First-principles data

CeAuCd in P$\bar{6}$2m | r²SCAN | log moment slope with log volume 0.83 | hydrostatic bulk modulus 72.7 GPa
Y$_3$Ga$_2$Sn$_2$ in Immm | r²SCAN | permittivity at 633 nm (ε1) 9.4 | permittivity at 633 nm (ε2) 21
K2IF5 in P-1 | r²SCAN | energy above hull 37 meV/atom | cohesive energy 3.15 eV/atom | density 3.20 g/cm³ | formation energy with spin-orbit coupling -2.235 eV/atom
C14H12CuN8S2 in C2/c | r2SCAN+rVV10 | distance to the next valence band of its spin 0.08 eV